chalcopyrite CdGeP2 [I-42d] by r2SCAN+rVV10 -> E_f -0.16 eV per atom [experiment: formation enthalpy -97.2 kJ/mol]
Lu6MoSb2 [P-62m] by DFT-PBE -> volumetric mass density 9.76 g/cm^3, formation energy ΔE_cp relative to the most competing phases -39 meV atom⁻¹, cohesion energy 4.59 eV per atom, DOS at E_F 0.32 per eV per atom
ErKTe2 [R-3m] by optB86b-vdW -> volumetric mass density 5.57 g/cm^3
FeO6Ra2Ru [P63mc] by r2SCAN+U -> max. atomic moment 3.87 μB, J_s 0.16 T, energy by which FM order is favored over the best competing order -87 meV per magnetic atom
Be4CrV [P-3m1] by DFT-r2SCAN -> average volume per atom 9.6 A^3/atom
AsCd3I3 [Pm] by DFT-r2SCAN -> magnetization M 0.00 Bohr magnetons per atom
As2SeS [Pc] by r2SCAN+rVV10 -> average volume per atom 26.2 A^3/atom
β-CW, ISPIN = 1 by DFT-PBE -> E_f 0.30 eV per atom [experiment: CW (P-6m2): formation enthalpy -38 kJ/mol (298 K)]